First-principles data

reduced-density amorphous InGaZnO<sub>4</sub> (ρ = 5.24 g cm⁻³), O atom (bonded to 3 In and 1 Ga; 2.87 Å from the defect) at interstitial H (charge +1; as a hydroxyl; nearest metals In at 2.6 Å, In at 2.6 Å, In at 2.9 Å, Ga at 3.1 Å and In at 3.1 Å); r²SCAN (remark: such values missed their lab check; a learned potential made the glass); electric quadrupole coupling constant C_Q of the O-17 nucleus 2.21 MHz; quadrupolar asymmetry parameter η<sub>Q</sub> 0.38